First-principles data

We ran r²SCAN on the (211) surface of Bi4Si3O12 in I-43d and found that its γ_surf is 0.97 J/m^2.

When the (012) surface of Fe2CuGe2 in Pmma is calculated with r²SCAN, the γ_surf is 1.58 J/m^2.

We ran r²SCAN+rVV10 on the (11-20) surface plane of MgHgTe2 in No. 160 and found that its γ_surf is 0.36 J/m^2.

We ran r²SCAN on the (11-20) surface of Ni3PtGa4 in R3 (no spin) and found that its γ_surf is 1.63 J/m^2.

We ran r²SCAN on the (110) surface plane of Mn2FeGe3 in No. 65 and found that its γ_surf is 1.32 J/m^2.

When the (121) surface of BaAu4Al4 in I4/m is calculated with r²SCAN, the γ_surf is 1.04 J/m^2.

We ran r²SCAN+rVV10 on the (021) surface plane of ZnSnSbAs in No. 9 and found that its γ_surf is 0.66 J/m^2.

When the (201) surface plane of strontium peroxide in No. 71 is calculated with r²SCAN, the γ_surf is 0.48 J/m^2.

We ran r²SCAN+rVV10 on the (33-1) surface of AgIn2AsTe2 in Cc and found that its γ_surf is 0.48 J/m^2.

When the (11-20) surface of CdGa4P4S in R3m is calculated with r²SCAN+rVV10, the γ_surf is 0.92 J/m^2.

We ran r²SCAN on the (110) surface plane of gallium tantalate in No. 30 and found that its γ_surf is 1.64 J/m^2.

We ran r²SCAN+rVV10 on the (103) surface of stannite Cu2ZnSiTe4 in I-42m and found that its γ_surf is 0.58 J/m^2.

When the (112) surface plane of LaIrIn2 in No. 63 is calculated with GGA-PBEsol, the γ_surf is 0.98 J/m^2.

We ran r²SCAN on the (100) surface plane of Ca2Ag5 in No. 72 and found that its γ_surf is 0.78 J/m^2.

When the (001) surface of D023 MnPd3 in I4/mmm is calculated with r²SCAN, the γ_surf is 1.72 J/m^2.

We ran r²SCAN+rVV10 on the (11-21) surface of Cd4Te3S in P3m1 and found that its γ_surf is 0.43 J/m^2.

We ran r²SCAN on the (110) surface plane of CuSiON in No. 26 and found that its γ_surf is 1.75 J/m^2.

When the (111) surface plane of W3MnB4 in No. 25 is calculated with r²SCAN, the γ_surf is 2.55 J/m^2.

When the (011) surface plane of potassium triiodide in No. 62 is calculated with r²SCAN, the γ_surf is 0.10 J/m^2.

We ran r²SCAN on the (010) surface of LiSnI3 in Cmc21 and found that its γ_surf is 0.02 J/m^2.

We ran r²SCAN on the (111) surface plane of Ca2NdTaO6 in No. 4 and found that its γ_surf is 1.31 J/m^2.

We ran r²SCAN on the (011) surface plane of RhCuB in No. 43 and found that its γ_surf is 1.95 J/m^2.

When the (213) surface plane of TaNiAl in No. 38 is calculated with r²SCAN, the γ_surf is 2.52 J/m^2.

We ran r²SCAN+rVV10 on the (201) surface plane of Sc4Sb3Te in No. 65 and found that its γ_surf is 0.67 J/m^2.